Simulation summary

According to G₀W₀@r²SCAN, before the exciton, RbInBr2 in Pnma has a theoretical QP gap Eg (G₀W₀, no e–h interaction) of 4.63 eV.
According to r2SCAN, monoclinic O5Tl4W in P21 has a net spin moment of 0.00 μ_B/atom.
At the r2SCAN level, LiScGe2O6 in R-3 shows a D_calc of 4.82 g/cc and a cohesive energy per atom of 5.39 eV per atom.
According to r2SCAN, rhombohedral Al13Ce3Ge6Ni7 in R3m has a V/N of 16.9 Å^3/atom.
At the r²SCAN+U level, rhombohedral Mn2MoO6Ti in R3 shows a D_calc of 5.24 g/cc and a formation energy ΔEcp relative to the most competing phases of 50 meV per atom.
At the r²SCAN+U level, monoclinic Fe4O5 in C2/m shows a formation enthalpy of -1.56 eV per atom.
According to HSEsol, monoclinic CaMg3Se4 in Pm has a V/N of 27.8 Å^3/atom.
According to HSEsol, tetragonal AgBr6Cs2Cu in I4/mmm has a formation enthalpy of -1.03 eV per atom.
At the PBE level, TaNiB2 in Pnma shows a net spin moment of 0.00 μ_B/atom.
At the r2SCAN level, cubic H9Zr8 in F-43m shows a D_calc of 5.68 g/cc, a formation energy ΔEcp relative to the most competing phases of 75 meV per atom, a cohesive energy per atom of 4.35 eV per atom and a density of states at the Fermi level of 0.60 per eV per atom.
According to r2SCAN, trigonal sodium perrhenate in P3121 has a V/N of 21.3 Å^3/atom.
According to r²SCAN+U with independent particles and HSE06's gap, rhombohedral MnMo2O4 in R-3m (gap: HSE06, wavelength: 589, thickness: 500) has a spread in the absorption edge across light polarizations of 0.16 eV, an α(589 nm) of 0.00 per μm, a photovoltaic efficiency limit for an absorber thickness of 500 nm of 3.0 %, a high-frequency dielectric constant ε∞ in the independent-particle approximation of 5.03 and an Abbe coefficient of 15.6.